Simulation summary

| Crystal | Space group | Case | Theory | Remark | Spin density integrated over the atom's Voronoi cell [electrons] |
|---|---|---|---|---|---|
| HfO2 | Pca21 | C on O's site, charge +1, spin 1/2, on the O site with 4 Hf at a mean 2.18 Å, about C1 symmetry, nucleus: Hf with 7 O at 2.04 to 2.25 Å, 4.52 Å from the atom with the most spin | r²SCAN on HSE06 geometries | the electron may be partly the host's own | 0.005 |